GGA-PBEsol predicts that the (121) face of ThNi₅P₂ (No. 71) (spin-unpolarized) has a work function of 4.23 eV.
r²SCAN predicts that the (112) surface of MnNiAs (Pnma) has a work function of 4.44 eV.
r²SCAN predicts that the (520) face of Mg₃Ru₂ (No. 213) has a work function of 3.63 eV.
r²SCAN predicts that the (105) face of TbPtGe₂ (No. 71) has a work function of 4.08 eV.
r²SCAN+rVV10 gives the (100) face of Y₂SiSe (No. 141) a work function of 3.81 eV.
r²SCAN gives the (100) surface of ZrPdSn (F-43m) a work function of 3.75 eV.
r²SCAN gives the (010) face of Mn₂CoGe (No. 44) a work function of 4.49 eV.
r²SCAN gives the (010) face of Cu₃AsSe₄ (No. 31) a work function of 4.90 eV.
r²SCAN predicts that the (010) face of ZrTa₂C₃ (No. 71) has a work function of 3.32 eV.
r²SCAN gives the (114) surface of D022 VPt3 (I4/mmm) a work function of 4.97 eV.
r²SCAN predicts that the (11-1) face of ThNb₂C₂ (No. 15) has a work function of 2.57 eV.
r²SCAN gives the (001) face of Pt₉In₂Bi (No. 123) a work function of 4.01 eV.
r²SCAN gives the (111) face of antiperovskite Ti₃InC a work function of 4.67 eV.
r²SCAN gives the (21-31) face of Lu₂FeAl₃ (No. 166) a work function of 3.57 eV.
r²SCAN predicts that the (10-11) face of SrPt₂B (No. 180) has a work function of 2.52 eV.
r²SCAN gives the (101) face of SrAu₃Ge (No. 129) a work function of 3.80 eV.